Computed values

The reaction Si-O + H2S → Si-SH + H-O of one molecule with one Si-O bond in amorphous silicon oxyfluoride (SiOF) whose F atomic fraction is 7% (represented by Si36F8O68) (attack at the Si of one SiO4 unit, 1.63 Å bond picked for low final-state energy, leaving O shared by 2 Si with a bridging angle of 128°) was studied in rev-vdW-DF2 on r²SCAN+rVV10 geometries (remark: barely checked against measurements; the glass is a bond-switching model; probably about 0.2 eV too low, to judge by coupled cluster on molecules), where its transition state energy E_TS (referenced to the free gas and pristine glass) equals 2.73 eV and its activation barrier ΔE‡ referenced to the molecule's most stable precursor state at the bond equals 2.59 eV.

tetragonal (P42/nmc) HfO2 with Sc on 6.25% of the cation sites and compensating vacancies on 1.56% of the O sites (clamped to the polar phase's (111) plane at 0% biaxial strain, in its own lowest orientation, one quasi-random Hf30Sc2O63 cell) was studied in HSE06 on r²SCAN+rVV10 geometries (remark: not checked against measurements; the tetragonal cell is distorted, and is tetragonal only on average), where its energy of the highest filled state with respect to the polar Pca2_1 film's, with the anions as the alignment reference equals -0.08 eV and its anion-aligned conduction band edge, with the polar Pca21 film's conduction band edge as zero equals 0.72 eV.

Within DD-r²SCAN, the lithium–hydrogen complex (Li_Ga–H_i) in GaN (gallium(III) nitride) (most favourable atomic arrangement for each defect charge) (remark: not checked against measurements) is found to have a minimum principal component of the elastic dipole tensor, charge state +1, Fermi level at the valence band maximum (positive for expansion) of 6.9 eV, a middle principal elastic dipole moment at charge +1, Fermi level at VBM (sign convention: positive expands the crystal) of 8.6 eV and a largest eigenvalue of the defect force-dipole tensor at charge +1, with the Fermi level at the valence band edge (positive when the defect expands the lattice) of 9.1 eV.

Within binary-encounter-Bethe (BEB) theory on G0W0 levels//ωB97X-D3(BJ), gaseous W(OH) (name: hydroxotungsten) (remark: not checked against measurements; a ground state's spin is unsure) is found to have an electron collisional ionisation rate coefficient in a Maxwellian plasma with kT_e = 2 eV of 1.4e-15 m³/s, an electron collisional ionisation rate coefficient in a Maxwellian plasma with kT_e = 3 eV of 6.8e-15 m³/s, an electron collisional ionisation rate coefficient in a Maxwellian plasma with kT_e = 5 eV of 2.7e-14 m³/s and an electron collisional ionisation rate coefficient in a Maxwellian plasma with kT_e = 10 eV of 9.4e-14 m³/s.